[r2SCAN ΔSCF] amorphous InGaZnO4 of low density (5.24 g/cm³), In atom (neighbours O at 2.05, 2.05, 2.06, 2.21 and 2.30 Å; nearest metal Zn at 3.12 Å; 2.61 Å from the defect) at interstitial H (charge +1; as a hydroxyl; nearest metals In at 2.6 Å, In at 2.7 Å, In at 2.7 Å, Zn at 2.7 Å and Zn at 3.6 Å) (remark: not checked against measurements; a learned potential made the glass; without the cell's charged background, about 0.2 eV higher per unit of positive charge): core-level In 3d binding-energy shift (relative to its element's mean in the defect-free film) = 0.10 eV